## AgAlSe2 in R-3m, (11-20) surface, 7.4 Å film
LDA results
electron affinity χ: 4.4 eV

## Bi5SbS3Te6, sheet
HSE12s results
remark: doubtful
electron affinity χ: 4.4 eV

## CdMn2Br6 in P-31m, sheet, 1 layer
r²SCAN+rVV10 results
electron affinity χ: 3.8 eV

## NiTeO₄ in Imma, (110) surface plane, 4.3 Å film
HSE06 results
remark: not the ground state
electron affinity χ: 4.5 eV

## hafnium zirconium selenide (Hf₃Zr₂Se₁₀), substitutional tin impurity at the zirconium site in a sheet, 1 in 4
WC results
electron affinity χ: 5.6 eV

## magnesium nickel oxide (MgNiO₃) in R3̄, (0001) surface plane, 18.0 Å film
TASK results
remark: doubtful: the cell may not be fully relaxed
electron affinity χ: 5.9 eV

## rubidium scandium telluride (RbScTe₂) in R3̄m, (112̄0) surface plane, 10.6 Å film
LDA results
electron affinity χ: 3.4 eV

## BaCrO4 in Pnma, (100) surface, 13.5 Å film
HSE06 results
electron affinity χ: 2.5 eV